{"formula": "bare Ru(0001) slab", "case": "reaction HfCl4 → HfCl3* + Cl* at a full inhibitor layer of pentanenitrile (bound by BuCN → C5H8N* + ½ H2; 2.5 per nm²), less one molecule per cell,, 1.57 nm² of surface per supercell", "xc": "r2SCAN+rVV10", "remark": "other bonds change too", "Bader partial charge on the reacting Ru atom in the transition-state structure [e]": 0.06, "Bader partial charge on the reacting Hf atom in the transition-state structure [e]": 2.18, "Bader partial charge on the reacting Cl atom in the transition-state structure [e]": -0.58}